DFT results

[r²SCAN] amorphous form of InGaZnO4, In atom (neighbours O at 2.11, 2.14, 2.17, 2.20 and 2.26 Å; nearest metal In at 3.22 Å; 4.85 Å from the defect) at an O vacancy (charge +1; the missing O was bonded to 2 In, 1 Ga and 1 Zn; nearest metals Ga at 1.7 Å, In at 2.4 Å, Zn at 2.6 Å, In at 2.8 Å and Zn at 3.2 Å) (remark: a learned potential made the glass; this form is never the stable one in HSE06): s-orbital spin population in the atom's PAW sphere = 0.004 electrons, n_p↑ − n_p↓ within the atomic PAW sphere = 0.001 electrons, on-site d spin population (PAW sphere) = 0.000 electrons
[r²SCAN] amorphous oxide of Ga and Zn in the atomic ratio 1:1, O atom (neighbours Ga at 1.85 Å (which has 3 O), Zn at 1.88 Å (3 O), Zn at 1.92 Å (4 O); 3.3 Å from the defect) at an O vacancy (charge +1; the missing O was bonded to 3 Ga; nearest metals Ga at 1.9 Å, Ga at 2.3 Å, Zn at 2.8 Å, Ga at 3.0 Å and Zn at 3.4 Å) (remark: a learned potential made the glass; this form is never the stable one in HSE06): s-orbital spin population in the atom's PAW sphere = 0.007 electrons, n_p↑ − n_p↓ within the atomic PAW sphere = 0.051 electrons
[HSE06 on r2SCAN geometries] amorphous oxide of In and Ga in the atomic ratio 1:5, Ga atom (neighbours O at 1.76, 1.83, 1.85 and 1.90 Å; nearest metal Ga at 2.97 Å; 4.24 Å from the defect) at an O vacancy (charge +1; the missing O was bonded to 1 In and 2 Ga; nearest metals Ga at 2.1 Å, In at 2.1 Å, Ga at 2.6 Å, Ga at 2.9 Å and Ga at 3.4 Å) (remark: a learned potential made the glass; it may ionize in a larger cell; this form is never the stable one in HSE06): s-orbital spin population in the atom's PAW sphere = 0.008 electrons, n_p↑ − n_p↓ within the atomic PAW sphere = 0.008 electrons, on-site d spin population (PAW sphere) = 0.001 electrons
[r²SCAN] amorphous oxide of Ga and Zn in the atomic ratio 1:5, Ga atom (neighbours O at 1.85, 1.86 and 1.92 Å; nearest metal Ga at 3.12 Å; 1.73 Å from the defect) with the most spin in its sphere at an O vacancy (charge +1; the missing O was bonded to 1 Ga and 2 Zn; nearest metals Ga at 1.7 Å, Zn at 1.9 Å, Zn at 2.3 Å, Zn at 3.3 Å and Zn at 3.6 Å) (remark: a learned potential made the glass; the structure isn't a minimum in HSE06; this form is never the stable one in HSE06): s-orbital spin population in the atom's PAW sphere = 0.090 electrons, n_p↑ − n_p↓ within the atomic PAW sphere = 0.104 electrons, on-site d spin population (PAW sphere) = 0.006 electrons
[HSE06 on r2SCAN geometries] a-InGaZnO (In:Ga:Zn = 1:1:2), O atom (neighbours Zn at 1.90 Å (which has 3 O), Zn at 2.01 Å (4 O), Zn at 2.05 Å (4 O), In at 2.26 Å (5 O); 2.4 Å from the defect) at an O vacancy (charge +1; the missing O was bonded to 1 In, 1 Ga and 2 Zn; nearest metals Zn at 1.8 Å, Zn at 2.1 Å, In at 2.1 Å, Ga at 2.4 Å and Zn at 3.5 Å) (remark: a learned potential made the glass; it may ionize in a larger cell; this form is never the stable one in HSE06): s-orbital spin population in the atom's PAW sphere = 0.009 electrons, n_p↑ − n_p↓ within the atomic PAW sphere = 0.067 electrons
[HSE06 on r2SCAN geometries] a-InGaZnO (In:Ga:Zn = 2:3:1), O atom (neighbours Ga at 1.83 Å (which has 4 O), Zn at 1.93 Å (5 O), In at 2.09 Å (4 O); 3.13 Å from the defect) at an O vacancy (charge +1; the missing O was bonded to 3 In; nearest metals In at 2.0 Å, In at 2.1 Å, In at 2.5 Å, Zn at 3.4 Å and Ga at 3.5 Å) (remark: a learned potential made the glass; this form is never the stable one in HSE06): s-orbital spin population in the atom's PAW sphere = 0.005 electrons, n_p↑ − n_p↓ within the atomic PAW sphere = 0.049 electrons
[LAK on r2SCAN geometries] amorphous form of Ga2O3, Ga atom (neighbours O at 1.78, 1.79 and 1.94 Å; nearest metal Ga at 2.70 Å; 1.83 Å from the defect) with the most spin in its sphere at an O vacancy holding one H (charge 0; as H on metal; the missing O was bonded to 3 Ga; nearest metals Ga at 1.1 Å, Ga at 1.8 Å, Ga at 3.0 Å, Ga at 3.5 Å and Ga at 3.7 Å) (remark: a learned potential made the glass; this form is never the stable one in HSE06): s-orbital spin population in the atom's PAW sphere = 0.054 electrons, n_p↑ − n_p↓ within the atomic PAW sphere = 0.084 electrons, on-site d spin population (PAW sphere) = 0.020 electrons
[r²SCAN] a-InGaZnO (In:Ga:Zn = 1:3:2), O atom (neighbours Ga at 1.79 Å (which has 4 O), Ga at 1.83 Å (3 O), Zn at 2.46 Å (5 O); 3.4 Å from the defect) at an O vacancy (charge +1; the missing O was bonded to 2 Ga and 1 Zn; nearest metals Ga at 1.8 Å, Ga at 1.9 Å, Zn at 2.7 Å, Ga at 3.5 Å and Zn at 3.6 Å) (remark: a learned potential made the glass; this form is never the stable one in HSE06): s-orbital spin population in the atom's PAW sphere = 0.002 electrons, n_p↑ − n_p↓ within the atomic PAW sphere = 0.061 electrons
[LAK on r2SCAN geometries] a-InGaZnO (In:Ga:Zn = 1:4:1), In atom (neighbours O at 2.06, 2.11, 2.14, 2.19, 2.23 and 2.49 Å; nearest metal Ga at 3.07 Å; 3.96 Å from the defect) at an O vacancy (charge +1; the missing O was bonded to 2 Ga; nearest metals Ga at 1.9 Å, Ga at 2.4 Å, Zn at 2.7 Å, Ga at 2.9 Å and Zn at 3.0 Å) (remark: a learned potential made the glass; this form is never the stable one in HSE06): s-orbital spin population in the atom's PAW sphere = 0.002 electrons, n_p↑ − n_p↓ within the atomic PAW sphere = 0.000 electrons, on-site d spin population (PAW sphere) = 0.000 electrons
[r²SCAN] amorphous In2O3, In atom (neighbours O at 2.07, 2.12, 2.17, 2.19 and 2.20 Å; nearest metal In at 3.19 Å; 3.43 Å from the defect) at an O vacancy (charge +1; the missing O was bonded to 4 In; nearest metals In at 2.0 Å, In at 2.2 Å, In at 2.3 Å, In at 2.7 Å and In at 3.4 Å) (remark: a learned potential made the glass; it may ionize in a larger cell; this form is never the stable one in HSE06): s-orbital spin population in the atom's PAW sphere = 0.004 electrons, n_p↑ − n_p↓ within the atomic PAW sphere = 0.000 electrons, on-site d spin population (PAW sphere) = 0.000 electrons
[HSE06 on r2SCAN geometries] amorphous In-Ga-Zn oxide (In:Ga:Zn = 1:2:1), Ga atom (neighbours O at 1.81, 1.81 and 1.85 Å; H at 1.71 Å; nearest metal Ga at 3.09 Å; 1.71 Å from the defect) at interstitial H (charge 0; as H on metal; nearest metals Ga at 1.7 Å, Ga at 2.7 Å, In at 2.9 Å, Ga at 3.0 Å and Ga at 3.1 Å) (remark: a learned potential made the glass; this form is never the stable one in HSE06): s-orbital spin population in the atom's PAW sphere = -0.013 electrons, n_p↑ − n_p↓ within the atomic PAW sphere = 0.045 electrons, on-site d spin population (PAW sphere) = 0.035 electrons
[LAK on r2SCAN geometries] amorphous In-Ga-Zn oxide (In:Ga:Zn = 10:1:1), H atom (neighbours In at 1.87 Å (which has 4 O), In at 1.95 Å (4 O); nearest O at 2.76 and 2.82 Å) at an O vacancy holding one H (charge 0; as H on metal; the missing O was bonded to 4 In; nearest metals In at 1.9 Å, In at 2.3 Å, Zn at 2.6 Å, In at 2.8 Å and In at 2.9 Å) (remark: a learned potential made the glass; it may ionize in a larger cell; this form is never the stable one in HSE06): s-orbital spin population in the atom's PAW sphere = 0.007 electrons
[HSE06 on r2SCAN geometries] amorphous oxide of In and Ga in the atomic ratio 1:2, In atom (neighbours O at 2.07, 2.09, 2.13, 2.13, 2.21 and 2.53 Å; nearest metal Ga at 3.01 Å; 3.4 Å from the defect) at an O vacancy (charge +1; the missing O was bonded to 3 Ga; nearest metals Ga at 1.9 Å, Ga at 2.0 Å, Ga at 2.5 Å, In at 3.2 Å and Ga at 3.3 Å) (remark: a learned potential made the glass; it may ionize in a larger cell; this form is never the stable one in HSE06): s-orbital spin population in the atom's PAW sphere = 0.003 electrons, n_p↑ − n_p↓ within the atomic PAW sphere = 0.001 electrons, on-site d spin population (PAW sphere) = 0.000 electrons
[LAK on r2SCAN geometries] amorphous oxide of In and Zn in the atomic ratio 1:3, In atom (neighbours O at 2.06, 2.07, 2.17, 2.27, 2.36 and 2.46 Å; nearest metal Zn at 3.17 Å; 3.31 Å from the defect) at interstitial H (charge 0; as H on metal; nearest metals Zn at 1.7 Å, Zn at 2.1 Å, Zn at 2.8 Å, Zn at 3.0 Å and Zn at 3.1 Å) (remark: a learned potential made the glass; the structure isn't a minimum in HSE06; this form is never the stable one in HSE06): s-orbital spin population in the atom's PAW sphere = -0.001 electrons, n_p↑ − n_p↓ within the atomic PAW sphere = -0.001 electrons, on-site d spin population (PAW sphere) = 0.000 electrons
[r²SCAN] a-InGaZnO (In:Ga:Zn = 5:1:3), In atom (neighbours O at 2.08, 2.15, 2.18, 2.22, 2.31 and 2.37 Å; nearest metal Zn at 3.01 Å; 2.67 Å from the defect) at interstitial H (charge 0; as H on metal; nearest metals Zn at 1.7 Å, In at 2.7 Å, In at 2.9 Å, Zn at 2.9 Å and In at 3.5 Å) (remark: a learned potential made the glass; the structure isn't a minimum in HSE06; this form is never the stable one in HSE06): s-orbital spin population in the atom's PAW sphere = -0.003 electrons, n_p↑ − n_p↓ within the atomic PAW sphere = -0.003 electrons, on-site d spin population (PAW sphere) = 0.000 electrons
[r²SCAN] amorphous oxide of Ga and Zn in the atomic ratio 2:1, Zn atom (neighbours O at 1.90, 1.97, 1.98 and 2.01 Å; nearest metal Ga at 3.07 Å; 4.41 Å from the defect) at an O vacancy (charge +1; the missing O was bonded to 2 Ga and 1 Zn; nearest metals Ga at 1.6 Å, Zn at 2.0 Å, Ga at 2.5 Å, Zn at 2.9 Å and Ga at 3.1 Å) (remark: a learned potential made the glass; this form is never the stable one in HSE06): s-orbital spin population in the atom's PAW sphere = 0.003 electrons, n_p↑ − n_p↓ within the atomic PAW sphere = 0.002 electrons, on-site d spin population (PAW sphere) = 0.001 electrons
[LAK on r2SCAN geometries] a-InGaZnO (In:Ga:Zn = 3:2:1), In atom (neighbours O at 2.10, 2.17, 2.24, 2.24, 2.25 and 2.40 Å; nearest metal Ga at 3.06 Å; 4.6 Å from the defect) at an O vacancy (charge +1; the missing O was bonded to 3 In and 1 Ga; nearest metals Ga at 1.8 Å, In at 2.3 Å, In at 2.6 Å, In at 2.7 Å and In at 3.7 Å) (remark: a learned potential made the glass; this form is never the stable one in HSE06): s-orbital spin population in the atom's PAW sphere = 0.003 electrons, n_p↑ − n_p↓ within the atomic PAW sphere = 0.002 electrons, on-site d spin population (PAW sphere) = 0.000 electrons
[LAK on r2SCAN geometries] amorphous oxide of Ga and Zn in the atomic ratio 5:1, Ga atom (neighbours O at 1.84, 1.88, 1.89 and 1.98 Å; nearest metal Ga at 2.89 Å; 1.8 Å from the defect) at an O vacancy (charge +1; the missing O was bonded to 3 Ga; nearest metals Ga at 1.8 Å, Ga at 1.9 Å, Ga at 2.5 Å, Zn at 3.1 Å and Ga at 3.4 Å) (remark: a learned potential made the glass; this form is never the stable one in HSE06): s-orbital spin population in the atom's PAW sphere = 0.025 electrons, n_p↑ − n_p↓ within the atomic PAW sphere = 0.027 electrons, on-site d spin population (PAW sphere) = 0.010 electrons
[LAK on r2SCAN geometries] amorphous oxide of In and Zn in the atomic ratio 1:2, Zn atom (neighbours O at 1.93, 1.94, 2.07 and 2.08 Å; H at 1.79 Å; nearest metal Zn at 2.99 Å; 1.79 Å from the defect) at interstitial H (charge 0; as H on metal; nearest metals Zn at 1.8 Å, Zn at 2.0 Å, In at 2.2 Å, Zn at 3.1 Å and Zn at 3.1 Å) (remark: a learned potential made the glass; the structure isn't a minimum in HSE06; this form is never the stable one in HSE06): s-orbital spin population in the atom's PAW sphere = -0.012 electrons, n_p↑ − n_p↓ within the atomic PAW sphere = -0.004 electrons, on-site d spin population (PAW sphere) = 0.079 electrons
[r²SCAN] a-InGaZnO (In:Ga:Zn = 4:2:3), In atom (neighbours O at 2.15, 2.17 and 2.18 Å; H at 1.96 Å; nearest metal In at 2.99 Å; 1.79 Å from the defect) with the most spin in its sphere at an O vacancy holding one H (charge 0; as H on metal; the missing O was bonded to 2 In and 1 Zn; nearest metals In at 1.8 Å, Zn at 2.0 Å, In at 2.2 Å, In at 3.5 Å and Ga at 3.5 Å) (remark: a learned potential made the glass; it may ionize in a larger cell; this form is never the stable one in HSE06): s-orbital spin population in the atom's PAW sphere = 0.074 electrons, n_p↑ − n_p↓ within the atomic PAW sphere = 0.050 electrons, on-site d spin population (PAW sphere) = 0.011 electrons
[LAK on r2SCAN geometries] amorphous In-Ga-Zn oxide (In:Ga:Zn = 1:3:6), Ga atom (neighbours O at 1.86, 1.89 and 1.90 Å; nearest metal Ga at 2.65 Å; 1.73 Å from the defect) at an O vacancy holding one H (charge 0; as H on metal; the missing O was bonded to 1 In, 2 Ga and 1 Zn; nearest metals Ga at 1.7 Å, Ga at 1.9 Å, Zn at 1.9 Å, In at 2.6 Å and Ga at 3.2 Å) (remark: a learned potential made the glass; this form is never the stable one in HSE06): s-orbital spin population in the atom's PAW sphere = 0.069 electrons, n_p↑ − n_p↓ within the atomic PAW sphere = 0.071 electrons, on-site d spin population (PAW sphere) = 0.011 electrons
[HSE06 on r2SCAN geometries] a-InGaZnO (In:Ga:Zn = 5:1:6), In atom (neighbours O at 2.05, 2.05 and 2.14 Å; nearest metal Zn at 3.34 Å; 1.96 Å from the defect) with the most spin in its sphere at an O vacancy holding one H (charge 0; as H on metal; the missing O was bonded to 2 In and 2 Zn; nearest metals In at 2.0 Å, Zn at 2.0 Å, In at 2.2 Å, Zn at 2.7 Å and Ga at 3.6 Å) (remark: a learned potential made the glass; this form is never the stable one in HSE06): s-orbital spin population in the atom's PAW sphere = 0.172 electrons, n_p↑ − n_p↓ within the atomic PAW sphere = 0.115 electrons, on-site d spin population (PAW sphere) = 0.000 electrons
[r²SCAN] a-InGaZnO (In:Ga:Zn = 2:1:2), In atom (neighbours O at 2.06, 2.15, 2.19, 2.19, 2.33 and 2.60 Å; nearest metal Ga at 3.02 Å; 4.52 Å from the defect) at an O vacancy (charge +1; the missing O was bonded to 3 In and 1 Ga; nearest metals Ga at 1.8 Å, In at 2.4 Å, In at 2.4 Å, In at 2.5 Å and Ga at 3.6 Å) (remark: a learned potential made the glass; this form is never the stable one in HSE06): s-orbital spin population in the atom's PAW sphere = 0.003 electrons, n_p↑ − n_p↓ within the atomic PAW sphere = 0.000 electrons, on-site d spin population (PAW sphere) = 0.000 electrons
[r²SCAN] amorphous oxide of In and Ga in the atomic ratio 2:1, O atom (neighbours In at 2.06 Å (which has 3 O), In at 2.08 Å (5 O), In at 2.11 Å (5 O); 4.18 Å from the defect) at an O vacancy holding one H (charge 0; as H on metal; the missing O was bonded to 2 In and 1 Ga; nearest metals Ga at 1.9 Å, In at 2.2 Å, In at 2.3 Å, In at 3.4 Å and In at 3.5 Å) (remark: a learned potential made the glass; this form is never the stable one in HSE06): s-orbital spin population in the atom's PAW sphere = 0.007 electrons, n_p↑ − n_p↓ within the atomic PAW sphere = 0.082 electrons